compound & symmetry & system & theory & remark & result \\
\hline
the gas-phase dissociative electron attachment e⁻ + In(OMe)3 → In(OMe)2 + OCH3⁻ & - & - & PBE0-D3(BJ)//ωB97X-D3(BJ) & not checked against measurements & reaction threshold energy from thermochemistry at 0 K 1.19 eV \\
Ge(100)-(2×1), with one H on each dimer atom & - & etch step (*Ge)2(*GeH)GeH + NH3(g) → (*Ge)2GeH(NH2) + *GeH2 (NH3 breaking the Ge-Ge dimer bond), 1.28 nm² cell & HSE06-D3(BJ)//r2SCAN+rVV10 & r2SCAN+rVV10 missed its lab check on barriers & Ea (from the adsorbed state) 1.05 eV; ΔE‡ measured from the separated reactants 0.84 eV; ΔE‡_rev 0.50 eV; overall energy barrier (largest rise from any state to a later one) 1.05 eV \\
ScNi2Si2 & I4/mmm & (001) top surface, current along [100], single crystal with fully diffuse surfaces & r2SCAN + a Boltzmann size-effect model & not checked against measurements; its bulk resistivity comes from a calculation that missed its lab check & 295 K resistivity of a square nanowire, 5 nm × 5 nm cross-section 47.6 micro-ohm cm; 295 K resistivity of a square nanowire, 10 nm × 10 nm cross-section 33.7 micro-ohm cm; 295 K resistivity of a square nanowire, 20 nm × 20 nm cross-section 26.9 micro-ohm cm \\
interstitial N2 in amorphous Ga-Zn-O (Ga:Zn = 1:5) & - & cavity-adjacent site, molecular η¹-N2 when q = 0, terminal N not metal-coordinated, bound N at r(Zn–N) = 2.37 Å, EC − EF = 0, relative to N2(g) & HISS & a learned potential made the glass; not checked against measurements; without dispersion; one site in one model & defect formation energy, q = 0 1.59 eV \\
NBN(ads) → BN(ads) + N(ads) on the Rh(111) surface & - & - & harmonic transition-state theory on RPBE//rev-vdW-DF2 & - & log10 of the forward rate constant in s⁻¹ at 200 °C 2.6; log10 of the forward rate constant in s⁻¹ at 300 °C 4.4; log10 of the forward rate constant in s⁻¹ at 400 °C 5.7; log10(k_rev/s⁻¹) at 300 °C, per site at unit coverages 2.3 \\
amorphous Ta2O5 with 4.7 OH per nm² & - & reaction [C2H5O]* + HfCl4 → Cl* + [C2H5O]HfCl3 at a full inhibitor layer of ethanol (bound by EtOH + OH* → C2H5O* + H2O; 4.7 per nm²), less one molecule per cell,, 1.27 nm² cell & rev-vdW-DF2//r2SCAN+rVV10 & not checked against measurements; one patch of a glass that a learned potential made; the slab has a lower form & reaction energy from the separated reactants to the adsorbed products -1.12 eV; ΔEr for non-interacting reactants going to non-interacting products 0.03 eV \\
a-HfO2/a-InGaZn4O7 interface with a nearby oxygen vacancy & - & 0.6 Å into the amorphous InGaZn4O7 from interface 1, total charge +2, reaction: H in the O vacancy + H on a nearby anion → the vacancy + H2 & HISS & one path at one site in one model; the products have a lower arrangement; not checked against measurements & activation energy for the reverse reaction, Ea,r 0.09 eV; total-energy change from initial to final state 0.75 eV \\
hcp Ru & P63/mmc & Ni migration by the vacancy mechanism, path: the lowest for long-range travel, on Ru's site, paired with a vacancy of Ru & GGA-PBEsol & a rival form or path lies close; this method missed its lab check & migration barrier at a hydrostatic volumetric strain of -1.5% 2.171 eV; migration barrier at a hydrostatic volumetric strain of +1.5% 2.062 eV; hopping barrier for (001) biaxial strain of -2% 2.156 eV; hopping barrier for (001) biaxial strain of +2% 1.994 eV; migration energy at -1% strain under uniaxial stress along [100], most favorable orientation 2.094 eV; migration energy at +1% strain under uniaxial stress along [100], most favorable orientation 2.092 eV \\
cubic scandia & Ia-3 & point defect F_i, in the lowest-energy configuration along its migration path & HSE & not checked against measurements & relaxation volume in charge state -1 with the Fermi level at the valence band maximum 6.8 Å³; ΔV_rel (q = -1, EF = EC) 5.5 Å³ \\
glassy In2O3 & - & In atom (neighbours O at 2.09, 2.12, 2.14, 2.22, 2.33 and 2.34 Å; nearest metal In at 3.37 Å; 2.57 Å from the defect) at interstitial H (charge +1; as a hydroxyl; nearest metals In at 2.5 Å, In at 2.6 Å, In at 2.7 Å, In at 2.8 Å and In at 3.0 Å) & LAK ΔSCF on r2SCAN geometries & not checked against measurements; a learned potential made the glass; without the cell's charged background, about 0.2 eV higher per unit of positive charge & ΔEB(In 3d) with respect to the pristine-film In average -0.01 eV \\
gaseous ZnMe(OiPr) & - & - & PBE0-D3(BJ) & - & electric dipole moment 1.24 D; energy of the highest occupied molecular orbital -7.17 eV; calculated E_gap (HOMO-LUMO) 6.71 eV; ZPE correction to the electronic energy 349.6 kJ/mol; S° at T = 298 K 396 J/(mol K); harmonic wavenumber of the most intense infrared absorption 1198 cm-1 \\
first intermediate in the aqueous cleavage of the Si-N bond of Si(OH)3-NH2 (a cluster model of silicon nitride) by acid hydrolysis with H3O⁺ & - & 3 further explicit waters, etchant at 1 mol/L, associative path; at this point: adduct & B3LYP-D4/C-PCM & - & Si–N distance to the leaving group 1.921 Å \\
elementary step Si(CH3)3* → Si(CH3)2* + CH3* on θ-CuAl2(001) with Al termination & - & - & optB88-vdW//rev-vdW-DF2 & the same calculation in rev-vdW-DF2 missed its lab check & forward barrier Ea,fwd, referenced to the adsorbed reactant 1.00 eV \\
step in which adsorbed CH2CCH2 and adsorbed O react to give adsorbed CH2CCH and adsorbed OH on Ir(211) & - & - & r2SCAN+rVV10//rev-vdW-DF2 & the same calculation in rev-vdW-DF2 missed its lab check & barrier height from the separately adsorbed reactants 1.86 eV \\
chlorine incorporated in place of oxygen in an amorphous In-Zn-O network (In-to-Zn ratio of 1 to 3) & - & fourfold oxygen site, bonds before substitution 1.95, 1.98 and 2.01 Å to Zn and 2.22 Å to In, εF at the CBM, ½Cl2 and ½O2 as references & HISS & a learned potential made the glass; not checked against measurements; one site in one model & defect formation energy, q = +1 2.25 eV; defect formation energy, q = -1 4.62 eV \\
amorphous InGaZnO4 generated with a cooling rate of 270 K/ps & - & Ga atom (neighbours O at 1.77, 1.80, 1.87 and 1.88 Å; nearest metal In at 2.94 Å; 2.42 Å from the defect) at interstitial H (charge +1; as a hydroxyl; nearest metals Ga at 2.4 Å, Ga at 2.6 Å, In at 2.7 Å, In at 2.8 Å and Ga at 2.9 Å) & LAK on r2SCAN geometries & such values missed their lab check; a learned potential made the glass; the sign means little, as η is near 1 & ⁷¹Ga quadrupole coupling C_Q (eQV_zz/h) -19.8 MHz; asymmetry parameter η of the electric field gradient tensor 0.87 \\
the aqueous cleavage of the Ga-N bond of [Ga(OH)3-NH2]⁻ (a cluster model of GaN in an alkali) by H3PO4 & - & 3 further explicit waters, etchant at 1 mol/L, a path on which the metal first binds the new group & ωB97M-V/C-PCM//B3LYP-D4 & this method missed its lab check; includes the metal's uptake of water; the metal may hold too few waters & reactant-complex free energy at 25 °C, referenced to the free reactants -86.3 kJ/mol; Gibbs energy of activation Δ‡G for TS1 measured from the isolated reactants (formation of the Ga-O bond, 25 °C) -80.6 kJ/mol; Gibbs energy with respect to the infinitely separated reactants of the intermediate with the bond intact and a new group other than water coordinated to the metal at 25 °C -102.8 kJ/mol; ΔG(isolated reactants → transition state 2) for cleavage of the Ga–N bond at 25 °C -81.3 kJ/mol; relative Gibbs energy of the post-reaction complex (25 °C, separated reactants as zero) -99.7 kJ/mol \\
non-crystalline In–Ga–Zn oxide with [In]:[Ga]:[Zn] = 2:1:1 & - & In atom (bonded to 6 O at 2.09 to 2.36 Å), melt-quench model no. 7, without defects & LAK on r2SCAN geometries & such values missed their lab check, which had only other elements; a learned potential made the glass & C_Q (e²qQ/h) of ¹¹⁵In 132 MHz \\
anatase TiO2(001) ALD starting surface with 4.7 terminal hydroxyls (OH) per nm² & - & reaction O-H* + (O)2Ti(OiPr)2* → (O)3Ti(OiPr)* + iPrOH (later ligand exchange; following O-H* + Ti(OiPr)4 → O-Ti(OiPr)3* + iPrOH and then O-H* + O-Ti(OiPr)3* → (O)2Ti(OiPr)2* + iPrOH; the grafted Ti is bonded to two O of the surface), cell cross-section 1.28 nm² parallel to the surface & ωB97M-V//r2SCAN+rVV10 & not checked against measurements & reaction energy to separated products at the most favorable site found 0.95 eV \\
gaseous Ga(CF3)3⁻ & - & doublet, anion of: tris(trifluoromethyl)gallium & ωB97X-D3(BJ) & - & Hirshfeld partial charge on gallium 0.10 e; Hirshfeld charge on each trifluoromethyl ligand -0.37 e; Hirshfeld Nα − Nβ for the Ga atom 0.74; Hirshfeld spin population on each trifluoromethyl ligand 0.09 \\
F-43m InAs host with germanium incorporated at 1.56% of the arsenic lattice positions (2.8×10²⁰ cm⁻³) & - & periodically repeated neutral impurities, r2SCAN+rVV10 lattice of the pure host & r²SCAN & not checked against measurements & change in Fermi level penetration into the valence band caused by the spin–orbit interaction (undoped host, rigid-band model, matched hole concentration) 0.083 eV \\
α-cristobalite SiO2(101) with 4.9 single silanols per nm² & - & band of the bend of CH bonded to two C and Hf (the 2nd highest in wavenumber of 6 such; one mode per cell) at the reacting site after the step O-Hf(C5H5)(NMe2)2* → O-HfH(C5H5)(NMe2)* + MeN=CH2 (earlier: HfCp(NMe2)3 binds at O-H and loses NMe2 as HNMe2), 1.6 nm² cell & rev-vdW-DF2 & such values missed their lab check in r2SCAN+rVV10; the product may have lower forms & ω_harm 1237 cm-1 \\
Hf0.5Zr0.5O2 (polar orthorhombic Pca2₁) doped with Mg on 3.12% of the cation sublattice and charge-balanced by vacancies on 1.56% of O sites & - & Zr16Hf15MgO63 SQS (one configuration), (111) film, in-plane strain -3% biaxial, single domain, long axis labelled 1, polarization axis labelled 3 with its sense taken from the fluorite parent & r²SCAN & not checked against measurements & C11 421 GPa; C22 415 GPa; C33 402 GPa; C23 142 GPa; C13 140 GPa; C12 177 GPa \\
dimer-reconstructed Si(100)-(2×1) surface with each dimer atom capped by one Cl & - & etch step (*Si)SiCl3 + *Si-Cl → *Si-*Si + SiCl4(g) (SiCl4 leaving, with a neighbour's Cl; once the site has reacted with 2 Cl2), simulation cell with a 1.18 nm² cross-section parallel to the surface & transition-state theory on rev-vdW-DF2//r2SCAN+rVV10 & r2SCAN+rVV10 missed its lab check on barriers; includes the strain of a crowded layer & log10 of the rate coefficient for barrier crossing in s⁻¹ at 25 °C 8.4; log10 of the rate coefficient for barrier crossing in s⁻¹ at 250 °C 10.7; log10 of the rate coefficient for barrier crossing in s⁻¹ at 600 °C 11.9 \\